Simulation summary

CaLaYAg (P4mm), (110)-oriented surface, 12.8 Å film; r²SCAN+D3(BJ)-ATM; surface energy 0.82 J/m2
ordered CdSe0.75Te0.25 (R3m), (11-20)-oriented surface, 10.9 Å film; PET-OMat-S (machine-learned potential); surface energy 0.22 J/m2
Hf3C2Sn (P63/mmc), neutral B interstitial, 36-atom cell; HSE06; density of states within about 0.4 eV of the Fermi level 0.247 states/eV per atom
Au8ZnAl2 (P-1); PBEsol; formation energy -0.24 eV/atom
YZnGa3, thin film exposing the (100) face, about 8 Å thick, with Sn for the outermost Ga; LDA; work function 4.12 eV
SrCuInSe3 (P21/m), (010)-oriented surface, 6.1 Å film; HSE06; mean distance to the nearest neighbour 2.566 Å; distance between the film's outermost nuclei 4.930 Å; shortest distance between two atoms 2.315 Å
Rh4As4Te3Se (R3); r²SCAN; mean electron effective mass 0.41 m_e
MgCdHgS3 (Cm), neutral vacancy on the mercury sublattice (site 2 of 2), 24-atom cell; HSE06; calculated widest gap near the Fermi level 1.295 eV; calculated gap between filled and empty levels 0.000 eV; net spin moment of the cell 2 μB; largest spin moment on one atom 0.451 μB